* ZrNb5C5 (space group P-1), Hf substituting for Nb (site 2 of 3), 1 in 15: r2SCAN+SOC density of states N(E) averaged over approximately E_F ± 0.4 eV 0.351 states/eV per atom
* La3Pd5Si (space group C2/m), platinum-for-palladium substitution (PtPd) (12-fold site), site fraction 1/20: r²SCAN substitution energy -0.6 eV
* ordered Hf0.5Zr0.5SSe (space group Cm), 2D sheet, 3L: rev-vdW-DF2 (remark: doubtful) electron affinity χ 5.4 eV
* In6GaBi2 (space group C2/m): PBEsol E_f 0.0 eV atom⁻¹
* Nb5Mo4Al (space group P4/mmm), (110) slab, 9.1 Å slab: r²SCAN calculated bandgap 0.0 eV
* Ti3Ru (space group P4/mmm), (110) surface, 6.4 Å film: HSE03 E_vac − E_F 4.2 eV
* YScInN3 (space group Pmmn), Pb substituting for In, 1 in 8: PBEsol substitution energy 2.1 eV
* Sr3ScTi2O9 (space group P-3m1), fluorine-for-oxygen substitution (FO) (next to 2 Ti), site fraction 1/18: AM05+U density of states N(E) averaged over approximately E_F ± 0.4 eV 0.287 states/eV per atom
* Sc2Pt3IrGe4 (space group C222), tin-for-germanium substitution (SnGe) (site 1 of 3), site fraction 1/12: TM (remark: doubtful: it includes the strain energy of another functional's geometry) substitution energy 0.1 eV
* Sc2Ni2In (space group P4/mbm), (100) slab, 7.1 Å slab: PBEsol surface energy γ 1.6 J m⁻²
* PdNi2Sn4 (space group R-3m), (10-11) surface, 10.6 Å film: HSE06 E_vac − E_F 4.5 eV
* CoPd2Pt (space group R3m): r²SCAN net spin moment 0.8 Bohr magnetons per atom
* Sc3BiTe2 (space group I4/mmm), (110) surface, 8.8 Å film: HSEsol density of states N(E) averaged over approximately E_F ± 0.2 eV 0.389 states/eV per atom
* Sc4InBiN2 (space group P-6m2), neutral In vacancy, 32-atom cell, from the pure elements: r²SCAN formation energy 2.3 eV
* Ta5Se8 (space group C2/m), tellurium-for-selenium substitution (TeSe) (site 1 of 3), site fraction 1/16: PBEsol density of states N(E) averaged over approximately E_F ± 0.4 eV 0.548 states/eV per atom
* Ti2WRh (space group P4/mmm), (110) surface, 4.4 Å film: r2SCAN+rVV10 density of states N(E) averaged over approximately E_F ± 0.2 eV 1.360 states/eV per atom
* TaRhNiZn (space group I-4m2), Ti substituting for Ta, 1 in 8: PET-OMAD-S (machine-learned potential) substitution energy -0.7 eV
* LiCrBr4, neutral chromium antisite on the lithium site (CrLi) in a sheet, 36-atom simulation cell: LDA E_vac − E_F 5.4 eV
* SrNiGe2 (space group Cmmm), (100) slab, 4.1 Å slab: HSE06 density of states N(E) averaged over approximately E_F ± 0.2 eV 0.359 states/eV per atom
* TiVMo2N4 (space group P3m1), manganese-for-vanadium substitution (Mn_V), site fraction 1/4: MACE-MPA-0 (machine-learned potential) substitution energy 1.4 eV
* Ra2IrNiO6 (space group Fm-3m): HSE06 (remark: doubtful) calculated largest energy gap near the Fermi level 1.216 eV, calculated highest occupied to lowest unoccupied eigenvalue gap 1.216 eV, maximum local spin moment 1.771 μ_B
* In5GaAs2Sb4 (space group C2), (100) slab, 20.1 Å slab: HISS calculated bandgap 0.8 eV
* TaNb2MoS8 (space group P-6m2), neutral Nb interstitial, 48-atom cell: r2SCAN+rVV10 (remark: doubtful: the cell isn't fully relaxed) density of states N(E) averaged over approximately E_F ± 0.4 eV 0.264 states/eV per atom, spin polarisation in the vicinity of the Fermi level -17.04 %, total spin moment m_s of the cell 3.365 μ_B, maximum local spin moment 0.505 μ_B
* M-type gadolinium tantalate, platinum-for-tantalum substitution (PtTa), site fraction 1/4: r²SCAN substitution energy 10.8 eV
* Ba2ScFeO6 (space group Fm-3m), neutral scandium-site vacancy (VSc), 40-atom simulation cell: PBEsol+DMFT (remark: not the ground state) largest persistent d-electron local moment in the paramagnet 2.789 μ_B, largest unscreened (instantaneous) d-shell local moment 3.085 μ_B
* Au3InSnBi (space group R3), neutral gold-site vacancy (VAu), 24-atom simulation cell: r²SCAN density of states N(E) averaged over approximately E_F ± 0.4 eV 0.399 states/eV per atom
* SrO4Cl2, neutral oxygen-site vacancy (VO) in a sheet, 28-atom simulation cell: PBEsol (remark: doubtful) electron affinity χ 2.4 eV
* TaNb2WS8 (space group Imm2), neutral niobium-site vacancy (VNb), 24-atom simulation cell: r2SCAN+D3(BJ) mean outward relaxation of the nearest neighbours around the defect 0.059 Å, maximum change in position of a host atom 0.098 Å
* Co7Pt3 (space group C2/m): SevenNet-0 (machine-learned potential) (remark: without LO-TO splitting) highest phonon wavenumber at q = 0 (without LO–TO splitting) 215 cm-1
* Mg2SiO4 (space group P-3m1), Cr substituting for Si, 1 in 6: MS2 total spin moment m_s of the cell 2 μ_B, maximum local spin moment 1.756 μ_B
* MnFeIr4Ga8 (space group C2/m): PET-OMat-S (machine-learned potential) cell volume per atom 15 Å³/atom
* neptunium tetrachloride (space group I4_1/amd), (110) slab, 8.7 Å slab: PBEsol (remark: doubtful) density of states N(E) averaged over approximately E_F ± 0.2 eV 1.415 states/eV per atom, spin polarisation in the vicinity of the Fermi level 100 %